Simulation summary

ωB97M-V/SMD//B3LYP-D4 predicts that the aqueous Si(SiH<sub>3</sub>)<sub>2</sub>F-H + OH⁻ reaction (Si-H cleavage, Si cluster model) (3 extra explicit H2O, [etchant] = 1 M, associative pathway) (remark: this method missed its lab check) has a ΔG<sub>RC</sub> relative to isolated reactants (T = 25 °C) of 33.4 kJ/mol, a Gibbs free energy of the intermediate (adduct) relative to the separated reactants at 25 °C of -21.7 kJ/mol, a Gibbs free energy of TS2 (Si–H cleavage and 2 H transfers) relative to the separated reactants at 25 °C of 31.0 kJ/mol and a G(product complex) − G(separated reactants) at 25 °C of -93.0 kJ/mol. r2SCAN + Boltzmann transport with electron-phonon scattering predicts that Zr2Cu (C2/m) (axes b < c < a) (remark: this method missed its lab check) has a phonon-limited ρ (295 K, from direction-averaged σ) of 103 uOhm cm and an electron mean free path at 295 K, ρλ/ρ<sub>ph</sub> of 1.50 nm. r²SCAN predicts that a complex of an interstitial hydrogen atom and a carbon self-interstitial (H<sub>i</sub>–C<sub>i</sub>) in 4H-carborundum (4H host, defect of charge -1 at the C site having 4 Si atoms between 1.88 and 1.90 Å away) has an average net Bader charge of 2 carbon atoms at a distance of 3.2 Å from the defect centre of -2.74 e, a net Bader charge of one silicon atom located 3.3 Å from the centre of the defect of 2.76 e, a net Bader charge of one carbon atom located 3.5 Å from the centre of the defect of -2.72 e and a net Bader charge of one silicon atom located 4.1 Å from the centre of the defect of 2.75 e. LAK + Boltzmann transport with a constant mean free path gives orthorhombic YNiSn (Pnma) (DFT-r2SCAN optimised structure, b<sub>0</sub> < a<sub>0</sub> < c<sub>0</sub>) (remark: not checked against measurements) a [ρ(B) − ρ(0)]/ρ(0) (orbital, B ⊥ J, mean of three axes, Bλ = 100 T nm) of 2.2 %, a [ρ(B) − ρ(0)]/ρ(0) (orbital, B ⊥ J, mean of three axes, Bλ = 1000 T nm) of 46 %, an orbital contribution to the longitudinal magnetoresistance at Bλ = 100 T nm, averaged over x, y and z of 1.3 % and an orbital contribution to the longitudinal magnetoresistance at Bλ = 1000 T nm, averaged over x, y and z of 24 %. transition-state theory on r2SCAN+rVV10 predicts that the reaction OH* + tBuCOOH → O2CtBu* + H2O (tBuCOOH = pivalic acid) on non-crystalline HfO<sub>2</sub> with 6.7 surface OH groups per square nanometer (1.19 nm² surface unit cell, gas-phase pressure of 10 Pa) (remark: this method missed its lab check on sticking probabilities; an upper limit; no saddle was found; one patch of a glass that a learned potential made; other bonds change too; with estimated vibrations) has a log10 of net reaction events per site per second at 150 °C, disregarding competing reactions of 4.4, a log10 of net reaction events per site per second at 250 °C, disregarding competing reactions of 4.4, a log10 of net reaction events per site per second at 350 °C, disregarding competing reactions of 4.3 and a log10 of net reaction events per site per second at 450 °C, disregarding competing reactions of 4.3. r2SCAN+rVV10 gives the band of the symmetric stretch of H bonded to Ge and Si (one mode per cell) at the reacting site after the step Ge2H6(g) → Ge2H5* + H* (at neighbouring atoms of two dimers in one row (bare Si and bare Si)) on pristine Si(001)(2×1) (2.4 nm² surface cell) (remark: not checked against measurements; this method's intensities are noisy on Si and Ge, and weak ones by twofold or more; the product may have lower forms) an infrared intensity I<sub>⊥</sub> (per cell, field perpendicular to the surface plane) of 0.0 km/mol. DD-r2SCAN gives a complex of an interstitial hydrogen atom and boron replacing silicon (H<sub>i</sub>–B<sub>Si</sub>) in zircon-type hafnium(IV) silicate (lowest formation energy configuration for each q) (remark: the pair may not be bound; not checked against measurements) a (0/2-) defect level above the top of the valence band of 6.64 eV, a dε(0/-2)/dP, referenced to the VBM of 17 meV/GPa and a d[E<sub>C</sub> − ε(0/-2)]/dP of 7 meV/GPa. r2SCAN+rVV10 predicts that one H2O molecule in porous OSG (SiCOH) with CH3/Si = 2/3 (Si<sub>27</sub>C<sub>18</sub>O<sub>45</sub>H<sub>54</sub> cell) (most favorable site in one cell, center to nearest glass atom 2.43 Å before insertion, shortest contact after insertion 1.93 Å for H–O, no thermal motion) (remark: the glass is a bond-switching model) has a net AIM charge on the molecule of -0.03 e, a maximum intramolecular bond distance of 0.972 angstrom, a Δr<sub>max</sub> of the host atoms of 0.15 angstrom and a host strain energy of 0.03 eV. r2SCAN+rVV10 gives hydroxyl-terminated monoclinic-phase ZrO<sub>2</sub>(-111) carrying 4.5 bridging OH groups per nm², after 4.5 OH groups per nm² were each replaced by one Br (1.33 nm² supercell) an initial-state mean Bader charge of the surface zirconium atoms that go on to bond 1 added Br of 2.67 e, a mean atoms-in-molecules (AIM) Bader charge after the modification for surface Zr having 1 added Br in its coordination shell of 2.63 e, an avg. Zr-O back bond length, surface before modification, intact bonds, surface Zr with 1 added Br of 2.169 angstrom and an average length of the unbroken Zr–O back bonds after surface modification, for surface Zr atoms with 1 added Br attached of 2.155 angstrom. rev-vdW-DF2 gives SiI<sub>3</sub> adsorbed on the O-precovered (7.7 nm⁻²), Co/Si-terminated CoSi(100) surface (supercell area of 1.17 nm²) (remark: the surface itself rearranges; the layer rearranges into a lower form than its reference; the layer has a lower arrangement that the search missed) a net Bader charge of the adsorbate of 0.15 e, an adsorption-induced work function change of 0.00 eV and a maximum harmonic vibrational wavenumber of the adsorbate of 427 cm^-1. HSE06 gives polar orthorhombic Hf<sub>0.25</sub>Zr<sub>0.75</sub>O<sub>2</sub> (space group 29) with cation-site Ca at 3.12% and compensating O vacancies on 1.56% of the O sublattice (fully relaxed, one Zr<sub>24</sub>Hf<sub>7</sub>CaO<sub>63</sub> special quasirandom structure (SQS), single-domain, x_1 along the long axis and x_3 along P, with P referenced to fluorite) (remark: not checked against measurements) an elastic modulus C44 of 86 GPa, an elastic modulus C55 of 76 GPa and an elastic modulus C66 of 113 GPa. ωB97X-D3(BJ) gives gaseous SnH3F⁺ (doublet, rearranged, cation of: fluorotrihydridotin) a distance between the closest pair of tin and hydrogen atoms of 1.706 angstrom and a Sn–F separation of 2.332 angstrom. transition-state theory on rev-vdW-DF2//r2SCAN+rVV10 predicts that tricarbonyl(cycloheptatriene)molybdenum adsorbed on amorphous Ta2O5 with 4.7 OH per nm² (1.27 nm² cell, gas at 10 Pa) (remark: not checked against measurements; one patch of a glass that a learned potential made; the slab has a lower form) has a log10 of the equilibrium fractional coverage by the intact molecule at 250 °C, ignoring reactions of -3.9. r2SCAN+rVV10//rev-vdW-DF2 predicts that Al(CH<sub>3</sub>)<sub>3</sub>Cl on Al-terminated θ-CuAl<sub>2</sub>(001) (remark: the same calculation in rev-vdW-DF2 missed its lab check; some starts fell apart, so it may be short-lived) has an energy of formation from Al(s), CH<sub>4</sub>(g), HCl(g) and H<sub>2</sub>(g) of -0.42 eV. rev-vdW-DF2//r2SCAN+rVV10 predicts that the reaction HfCl4 → HfCl4* (between the inhibitors) at a full inhibitor layer of ethanol (bound by EtOH → C2H5O* + ½ H2; 5.7 per nm²) on clean (0001) facet of Ru (surface cell area 1.57 nm²) (remark: not checked against measurements; the inhibitors move aside, over an unknown barrier; the top may be a constrained point on the way into the layer) has an apparent activation energy relative to the separated reactants of -0.04 eV and an energy barrier with respect to the adsorbed state of 0.11 eV. r²SCAN predicts that a complex of tin replacing zinc and sulfur replacing oxygen (Sn<sub>Zn</sub>–S<sub>O</sub>) in zinc monoxide (charge state +2, C_3v symmetry) (remark: further local modes may be missing) has an average distance between the defect S atom and 3 neighboring Zn atoms of 2.289 angstrom and a net integrated spin magnetization of 0 Bohr magnetons. scalar-relativistic MP2 predicts that a pair of neutral Be and Sc atoms in vacuum (lowest electronic state found, relative to the separated-atom limit) (remark: not checked against measurements) has an E<sub>int</sub> at R = 0.07 Å of 10724.4 eV, an E<sub>int</sub> at R = 0.1 Å of 6351.8 eV, an E<sub>int</sub> at R = 0.125 Å of 4478.9 eV, an E<sub>int</sub> at R = 0.15 Å of 3326.4 eV, an E<sub>int</sub> at R = 0.2 Å of 2012.3 eV and an E<sub>int</sub> at R = 0.25 Å of 1295.2 eV. RPBE on r2SCAN geometries predicts that zinc replacing molybdenum (Zn<sub>Mo</sub>) in tetragonal moly disilicide (I4/mmm) (remark: not checked against measurements; may not be converged with the cell's size) has a solution energy of Zn relative to bulk Zn and bulk Mo of 3.77 eV. ωB97M-V without VV10//ωB97X-D3(BJ) gives gaseous SnFBr (name: bromofluorotin) (remark: not checked against measurements) an electronic contribution to the mean static polarizability of 9.30 Å^3. r²SCAN predicts that polar orthorhombic (Pca21) Hf0.25Zr0.75O2 with Ba on 6.25% of the cation sites and compensating vacancies on 3.12% of the O sites (stress-free, one quasi-random Zr23Hf7Ba2O62 cell, single domain, axis 1 the long one and 3 along the polarization as counted from fluorite) (remark: not checked against measurements) has an elastic modulus C11 of 321 GPa, an elastic modulus C22 of 315 GPa, an elastic modulus C33 of 331 GPa, an elastic modulus C23 of 103 GPa, an elastic modulus C13 of 92 GPa and an elastic modulus C12 of 113 GPa. ωB97M-V/SMD//B3LYP-D4 with no outer waters predicts that [TiOCl<sub>3</sub>(OH)]²⁻ in aqueous solution (distorted square-pyramidal geometry, singlet state) has an IAO charge on Ti of 1.18 e, a mean q<sub>IAO</sub> per Cl ligand of -0.63 e, an IAO charge on the hydroxide ligand of -0.54 e, an IAO charge on the oxo ligand of -0.74 e and a max q<sub>IAO</sub>(H) of 0.380 e. PBEsol predicts that wurtzite GaN alloyed with Lu at 33.3% of the cation sites ((0001)-oriented film at 0% biaxial strain, single Ga<sub>32</sub>Lu<sub>16</sub>N<sub>48</sub> special quasirandom structure, monodomain) (remark: the same calculation in r2SCAN+rVV10 missed its lab check) has a piezoelectric modulus d<sub>33</sub>,f of a laterally clamped film along the surface normal of 8.03 pm/V. PBEsol on HSE06 geometries predicts that an oxygen divacancy (V<sub>O</sub>–V<sub>O</sub>) in hexagonal lanthanum sesquioxide (charge -3, spin 3/2, on the O site with 4 La at a mean 2.39 Å and the O site with 4 La at a mean 2.39 Å, about C2h symmetry, nucleus: La with 7 O at 2.37 to 2.78 Å, 3.8 Å from the atom with the most spin, mean of 2 alike) (remark: hardly checked against measurements for such a metal; the ground state is unsure; the orbital term is left out, and may be large; the isotropic part lacks core polarization) has a ¹³⁹La Fermi contact hyperfine coupling of -18.2 MHz and an axial component T of the ¹³⁹La A-tensor (A∥ = a<sub>iso</sub> + 2T) of -1.45 MHz. RPBE//rev-vdW-DF2 predicts that the reaction Al(EtCp)Cl* → Al(EtCp)* + Cl* on Al/Ir-terminated IrAl(110) has an E<sub>a</sub> from the adsorbed reactant of 1.52 eV. RPBE//rev-vdW-DF2 predicts that the reaction Me-amd* + HI* → HMe-amd* + I* on Ir(111) (HMe-amd: N,N'-dimethylacetamidine, Me-amd: N,N'-dimethylacetamidinate) (remark: not checked against measurements) has a ΔE<sub>r</sub> (each adsorbed species calculated separately) of -1.18 eV. RPBE//rev-vdW-DF2 gives the W(110) surface with a cyclopentadienyl adlayer (supercell area of 1.14 nm²) (remark: not checked against measurements) a ΔE<sub>f</sub> per adsorbate at 0.9 nm^-2 vs. CH<sub>4</sub>(g) and H<sub>2</sub>(g), mean of 5.33 eV, a ΔE<sub>f</sub> per adsorbate at 1.8 nm^-2 vs. CH<sub>4</sub>(g) and H<sub>2</sub>(g), mean of 5.39 eV and a ΔE<sub>f</sub> per adsorbate at 3.5 nm^-2 vs. CH<sub>4</sub>(g) and H<sub>2</sub>(g), mean of 5.61 eV. LC-ωPBE-D3(BJ)/SMD//B3LYP-D4 gives the aqueous-phase HF attack that cleaves the Y–O bond of the Y-silicate model cluster Y(OH)<sub>2</sub>(H<sub>2</sub>O)-OSi(OH)<sub>3</sub> (microsolvated by 3 extra waters, 1 mol/L etchant, metal binds the entering ligand first) (remark: this method missed its lab check; the metal has fewer neighbors than in many solids, so may react far more easily than its film; the metal may hold too few waters; ωB97M-V's barriers on metals are below measured ones; forms with a further bridge, which can be much lower, were left out) a Gibbs free energy of activation ΔG‡ at 25 °C for the greatest climb from the reactants or any previously reached minimum of 42.9 kJ/mol and a per-bond log10 TST rate (rate in s⁻¹) for 1 M etchant at T = 25 °C of 5.3. r2SCAN+rVV10 gives the etch step CHF3(g) → CHF2 (on 1 O) + F (on 2 In) (CHF3 breaking its C-F bond) on adsorbate-free bixbyite In<sub>2</sub>O<sub>3</sub>(111) (cell area 1.78 nm²) (remark: not checked against measurements) a reaction barrier measured from the adsorbed initial state of 1.83 eV, an E<sub>TS</sub> (relative to separated reactants) of 1.21 eV, an activation energy of the reverse reaction of 3.47 eV and a largest energy rise from any state to a later one on the reaction profile (overall barrier) of 1.83 eV. r2SCAN+rVV10 on rescaled rev-vdW-DF2 geometries gives Si-terminated NbSi<sub>2</sub>(10-12) with one Nb atom 1.2 Å below the surface replaced by Ni (remark: the same calculation in rev-vdW-DF2 missed its lab check on pure metals) an energy of substituting an atom from ferromagnetic solid nickel for niobium, with the removed atom going to solid niobium of 1.12 eV and a ΔE<sub>seg</sub> (this site minus the equivalent site at 4.1 Å depth) of -1.54 eV. HSE06 on r2SCAN geometries gives a Ga atom (bonded to 5 O at 1.87 to 2.08 Å) in amorphous ternary oxide containing gallium and zinc in a mole ratio of 1 to 5 (quenched, defect-free, sample ID 1) (remark: such values missed their lab check; a learned potential made the glass) a ⁷¹Ga quadrupole coupling constant (C_Q) of 9.0 MHz. r²SCAN predicts that an O atom (bonded to 2 In and 1 Ga; to 3 In and 1 Ga without the defect; 3.59 Å from the defect) at interstitial H (charge -1; as a hydroxyl; nearest metals Ga at 2.5 Å, Ga at 2.7 Å, In at 2.7 Å, Zn at 2.7 Å and Ga at 2.8 Å) in amorphous InGaZnO<sub>4</sub> (a-InGaZnO<sub>4</sub>) (remark: not checked against measurements; a learned potential made the glass; it may ionize in a larger cell; metals trap two of the electrons, and in HSE06 such forms are almost never as stable as charge +1; includes a lasting rearrangement of the glass; without the cell's charged background, about 0.2 eV higher per unit of positive charge; with the core hole its sign may differ) has an O 1s XPS binding energy shift (initial-state approximation) referenced to the mean of all O sites in the defect-free film of 0.10 eV and an initial-state O 1s core-level binding energy shift relative to the same atom in the defect-free structure of -0.35 eV. r2SCAN+rVV10 predicts that the reaction Si-CH3 + H2O → Si-OH + CH4 of one molecule with one Si-CH3 bond in hydrogenated amorphous silicon carbide (SiC:H) with 42% H (modelled as Si40C44H60) (at one 1.88 Å bond picked as typical, with the attacked Si bonded to 4 C, and the leaving C to 3 H and 1 Si at angles of 106°, 108° and 120° to the bond, at the transition state) (remark: the glass is a bond-switching model) has a q<sub>Bader</sub>(attacked Si) of 2.76 e, a Bader charge of the leaving carbon of -0.57 e, a Bader effective charge of the O atom originating from the molecule of -1.38 e and a partial charge (Bader) on the transferred H of 0.58 e.